DFT results

PBEsol predicts that the (100) facet of SmRh2B2C (I4/mmm, tetragonal) (d_slab = 3.8 Å) has a surface energy per unit area of 1.99 J/m^2.
HSE06 gives the (100) facet of CdZn2SeTe2 (I-4m2, tetragonal) (d_slab = 8.6 Å) a surface energy per unit area of 0.24 J/m^2.
PET-OMAD-S (machine-learned potential) gives the (010) facet of Cs2Al2P2S (C2/m, monoclinic) (d_slab = 4.0 Å) a surface energy per unit area of 0.44 J/m^2.
PBEsol predicts that the (100) facet of HfGeS (P4/nmm, tetragonal) (d_slab = 7.2 Å) has a surface energy per unit area of 1.29 J/m^2.
r2SCAN predicts that the (101) facet of FeCo2Al3 (P4/mmm, tetragonal) (d_slab = 5.4 Å) has a surface energy per unit area of 2.27 J/m^2.
r2SCAN+D4 predicts that the (101) facet of Ba3Sr4 (I4/mmm, tetragonal) (d_slab = 14.2 Å) has a surface energy per unit area of 0.39 J/m^2.
HSE06 gives the (100) surface of NaAsS2 (C2/c) (13.2 Å film) a surface energy per unit area of 0.24 J/m^2.
MACE-MPA-0 (machine-learned potential) predicts that the (11-20) facet of NaLi4NBr2 (R-3m, rhombohedral) (d_slab = 3.8 Å) has a surface energy per unit area of 0.26 J/m^2.
HISS gives the (100) facet of Ca2MgS3 (Immm, orthorhombic) (d_slab = 11.6 Å) (remark: doubtful: it includes the strain energy of another functional's geometry) a surface energy per unit area of 1.01 J/m^2.
HISS predicts that the (010) facet of Ni3AgSn2Bi (Cm, monoclinic) (d_slab = 4.2 Å) (remark: doubtful: it includes the strain energy of another functional's geometry) has a surface energy per unit area of 0.94 J/m^2.
r2SCAN predicts that the (010) facet of MgMnBi2S4Cl2 (C2/m, monoclinic) (d_slab = 5.7 Å) (remark: not the ground state) has a surface energy per unit area of 0.65 J/m^2.
PET-OMat-S (machine-learned potential) gives the (110) facet of NaCaP (F-43m, cubic) (d_slab = 14.2 Å) a surface energy per unit area of 0.55 J/m^2.
r2SCAN predicts that the (100) surface of ScInCrF6 (C2) (8.7 Å film) has a surface energy per unit area of 0.36 J/m^2.
PET-OMAD-S (machine-learned potential) gives the (100) facet of Sc2HfGe2 (P4/mbm, tetragonal) (d_slab = 7.1 Å) a surface energy per unit area of 1.83 J/m^2.
PBEsol predicts that the (010) facet of LaRh6In5 (Cmmm, orthorhombic) (d_slab = 13.6 Å) has a surface energy per unit area of 1.43 J/m^2.
r2SCAN predicts that the (100) facet of Ni4Al (Imma, orthorhombic) (d_slab = 7.6 Å) (remark: doubtful) has a surface energy per unit area of 2.24 J/m^2.